Computed values

crystal & symmetry & case & method & wave-like tunneling fraction of κ$_L$ at room temperature from the Boltzmann transport equation with a machine learning potential [%] & relative weight of the four-phonon channel in the scattering of phonons that carry heat, from MLIP-based Boltzmann transport at room temperature [%] & phonon mean free path at which the normalized cumulative κ$_L$ reaches 0.5 (BTE with an MLFF, T = 300 K) [nm] & BTE-calculated a-axis lattice thermal conductivity κ$_L$ at room temperature using a machine learning potential (MLP) [W/m-K] & lattice thermal conductivity along the b axis at room temperature from the Boltzmann transport equation with a machine-learning potential [W/m-K] & lattice thermal conductivity along [001] at room temperature obtained by solving the BTE with MLIP force constants [W/m-K] & observed \\
\hline
CsGaK$_{2}$OS$_{2}$ & P2$_{1}$/c, No. 14 & temperature: 300 & Boltzmann equation in PET-MAD, on a structure that the potential relaxed and DFT didn't & 50.21 & 17.9 & 2.5 & 0.50 & 0.37 & 0.47 & - \\
Hg$_3$TeO$_6$ & No. 148 & temperature: 300 & Boltzmann equation in PET-OMat, on a structure that the potential relaxed and DFT didn't & 6.55 & 23.2 & 10.3 & 3.09 & 3.09 & 2.14 & - \\
CaO & No. 225 & temperature: 300 & Boltzmann equation in PET-MAD, on a structure that the potential relaxed and DFT didn't & 0.53 & 11.4 & 28.8 & 25.96 & 25.96 & 25.96 & CaO (rock salt, Fm-3m): thermal conductivity = 29 W/(m K) (293 K) \\
CeLuO$_2$S & No. 156 & temperature: 300 & Boltzmann equation in PET-OMat, on a structure that the potential relaxed and DFT didn't & 1.13 & 5.8 & 48.2 & 6.89 & 6.89 & 5.51 & - \\
LiScSn$_3$O$_8$ & No. 186 & temperature: 300 & Boltzmann equation in PET-MAD, on a structure that the potential relaxed and DFT didn't & 2.51 & 2.5 & 96.5 & 15.27 & 15.27 & 9.52 & - \\
Cu$_2$BeGeS$_4$ & No. 82 & temperature: 300, grain: 20 & Boltzmann equation in PET-MAD, on a structure that the potential relaxed and DFT didn't & 2.00 & 11.0 & 129.5 & 6.83 & 6.83 & 6.93 & - \\
LaSbSiO$_6$ & No. 188 & temperature: 300 & Boltzmann equation in PET-MAD, on a structure that the potential relaxed and DFT didn't & 2.58 & 2.7 & 41.4 & 11.45 & 11.45 & 10.87 & - \\
chalcopyrite CuInS2 & I-42d & temperature: 300 & Boltzmann equation in PET-MAD, on a structure that the potential relaxed and DFT didn't & 2.18 & 26.5 & 169.4 & 6.56 & 6.56 & 6.83 & thermal conductivity = 0.037 W/(cm K), or 3.7 W/(m K) (chalcopyrite) \\